Calculated properties

Crystal; Symmetry; Case; Method; Remark; Result
alpha-quartz silicon dioxide; P3_221; As_Si-P_Si pair, charge -1, spin 1/2, about C1 symmetry, nucleus: O with 1 Si at 1.59 Å and 1 As at 1.82 Å, 1.82 Å from the atom with the most spin; DD-PBE0 on HSE06 geometries; this charge is never the stable one; "¹⁷O hyperfine coupling (A_xx + A_yy + A_zz)/3 -10.3 MHz; b(¹⁷O) in A∥ = a + 2b -6.60 MHz; ¹⁷O C_Q -6.93 MHz; local spin population from Voronoi analysis 0.047 electrons"
m-hafnium dioxide; -; C_i defect, charge +1, spin 1/2, about C1 symmetry, nucleus: O with 1 C at 1.41 Å and 3 Hf at 2.16 to 2.32 Å, 1.41 Å from the atom with the most spin; HSE06; -; "¹⁷O hyperfine coupling (A_xx + A_yy + A_zz)/3 -13.6 MHz; b(¹⁷O) in A∥ = a + 2b -15.1 MHz; ¹⁷O C_Q -6.72 MHz; η 0.27; local spin population from Voronoi analysis 0.089 electrons; l = 0 projected spin population in the atom's PAW sphere 0.002 electrons"
theta-aluminium oxide; -; N_O defect, charge 0, spin 1/2, on the O site with 3 Al at a mean 1.79 Å, about Cs symmetry, nucleus: O with 3 Al at 1.75 to 1.88 Å, 2.76 Å from the atom with the most spin, mean of 2 alike; PBEsol on HSE06 geometries; -; "¹⁷O hyperfine coupling (A_xx + A_yy + A_zz)/3 -0.88 MHz; b(¹⁷O) in A∥ = a + 2b -3.12 MHz; ¹⁷O C_Q 2.69 MHz; local spin population from Voronoi analysis 0.017 electrons"